Computed values

Crystal & Space group & Method & Result & experiment \\
\hline
HfMn$_{2}$Ga$_{5}$ & I4/mmm, No. 139 & r2SCAN & ρ 8.66 g/cm3; energy above the lowest-energy combination of other phases 7 meV atom⁻¹; cohesive energy of the solid 3.69 eV atom⁻¹; N(E$_{F}$) 0.32 per eV per atom & - \\
CuScSeS & C2/m, No. 12 & r2SCAN & ρ 4.66 g/cm3; energy above the lowest-energy combination of other phases 1 meV atom⁻¹; cohesive energy of the solid 4.74 eV atom⁻¹ & - \\
Zr$_{3}$Co$_{2}$Zn & P4/mmm, No. 123 & r2SCAN & ρ 7.37 g/cm3; energy above the lowest-energy combination of other phases 10 meV atom⁻¹; cohesive energy of the solid 4.96 eV atom⁻¹; N(E$_{F}$) 0.43 per eV per atom & - \\
MnCoGa & P3m1, No. 156 & r2SCAN & ρ 8.24 g/cm3; energy above the lowest-energy combination of other phases 67 meV atom⁻¹; cohesive energy of the solid 3.79 eV atom⁻¹; N(E$_{F}$) 0.48 per eV per atom & - \\
HoFe2Al & Pmma & r2SCAN & ρ 7.42 g/cm3; energy above the lowest-energy combination of other phases -7 meV atom⁻¹; N(E$_{F}$) 0.47 per eV per atom & - \\
Sb4SiSe8 & F-43m & r2SCAN+rVV10 & ρ 5.09 g/cm3; energy above the lowest-energy combination of other phases 39 meV atom⁻¹; cohesive energy of the solid 3.19 eV atom⁻¹ & - \\
LuNiO3 & Pnma & r2SCAN & ρ 9.17 g/cm3; energy above the lowest-energy combination of other phases -26 meV atom⁻¹; cohesive energy of the solid 6.00 eV atom⁻¹ & - \\
Sc$_{5}$S$_{7}$ & C2/m, No. 12 & r2SCAN & ρ 3.22 g/cm3; energy above the lowest-energy combination of other phases 51 meV atom⁻¹; cohesive energy of the solid 5.56 eV atom⁻¹; N(E$_{F}$) 0.17 per eV per atom & - \\
Cd$_{2}$Zn$_{2}$Te$_{3}$Se & C2, No. 5 & r2SCAN+rVV10 & ρ 5.73 g/cm3; energy above the lowest-energy combination of other phases 23 meV atom⁻¹; cohesive energy of the solid 2.61 eV atom⁻¹ & - \\
Ti$_{3}$NbIn$_{2}$N$_{2}$ & P3m1, No. 156 & PBEsol & ρ 7.17 g/cm3; energy above the lowest-energy combination of other phases 17 meV atom⁻¹; N(E$_{F}$) 0.58 per eV per atom & - \\
B1 KI & - & r2SCAN+rVV10 & ρ 3.21 g/cm3; cohesive energy of the solid 2.88 eV atom⁻¹ & density = 3.13 g/cm³ (B1), cohesive energy = 125.1 kcal/mol, or 2.712 eV per atom \\
NbRuB$_{3}$ & Cmcm, No. 63 & r2SCAN & ρ 7.98 g/cm3; energy above the lowest-energy combination of other phases -3 meV atom⁻¹; cohesive energy of the solid 6.84 eV atom⁻¹; N(E$_{F}$) 0.41 per eV per atom & - \\
Mn3Sn(PO4)4 & Pm & r2SCAN+U & ρ 3.84 g/cm3; energy above the lowest-energy combination of other phases 30 meV atom⁻¹ & - \\
BaNiN & Pnma, No. 62 & r2SCAN & ρ 5.86 g/cm3; energy above the lowest-energy combination of other phases -46 meV atom⁻¹; cohesive energy of the solid 4.42 eV atom⁻¹; N(E$_{F}$) 0.12 per eV per atom & - \\
Ti2Al & P63/mmc & r2SCAN & ρ 4.13 g/cm3; energy above the lowest-energy combination of other phases 5 meV atom⁻¹; cohesive energy of the solid 4.66 eV atom⁻¹; N(E$_{F}$) 1.00 per eV per atom & - \\
Ba3ZrNb2O9 & P-3m1 & r2SCAN & ρ 6.52 g/cm3; energy above the lowest-energy combination of other phases 13 meV atom⁻¹; cohesive energy of the solid 6.61 eV atom⁻¹; N(E$_{F}$) 0.26 per eV per atom & - \\